First-principles data

With r2SCAN+rVV10, we obtain for titanium nitride bromide (P4/nmm) a B_0 of 40 GPa.